Computed values

When Co₃CuAl₄ (space group P4/mmm) is calculated with OFR2 (remark: doubtful: it includes the strain energy of another functional's geometry), the ΔHf is -0.51 eV atom⁻¹.

We ran r2SCANh on CdHgZn₂Te₄ (space group Pm) and found that its computed minimum vertical band gap is 1.334 eV.

When Ca2AlNbO6 (space group Fm-3m) is calculated with r2SCAN, the conduction-band effective mass is 0.86 m₀.

When Ca₂CrO₃Br (space group P4/nmm) is calculated with rVV10 (remark: not the ground state), the conduction-band effective mass is 1.37 m₀.